Crystal	Space group	System	Functional	Remark	Axial stress under uniaxial loading (tensile positive) [GPa]
Mg3Cd3Se5Te	P3m1	-2.4% uniaxial strain along [0001], other dimensions held	DFT (LDA)	-	-1.837
α-V2Zn2O7	-	uniaxial [001] strain of -1.5%	MS-PBEl	-	-1.429
Al4AuPt5Ca2	Cmmm	uniaxial [001] strain of +1.5%	DFT-r2SCAN	-	3.377
beta-V2O5	P21/m	+2.4% uniaxial strain along [100]	r²SCAN+D3(BJ)	doubtful	3.377
Al2Co3V	P4/mmm	uniaxial [001] strain of +2.4%	DFT-HSE06	doubtful	5.113
SnIn2CdO6	R3	+3% strain along the [1-100] axis, no transverse cell relaxation	DFT-r2SCAN	-	7.841
LaRa2SbO6	R-3	uniaxial [11-20] strain of -1.5%	DFT-r2SCAN	doubtful	-2.300
SnGe5S2Te4	Cm	uniaxial [100] strain of -2%	DFT-PBEsol	doubtful: the cells may differ in a second way, such as a distortion that only some of them made, so their differences needn't come from the stated change	-0.673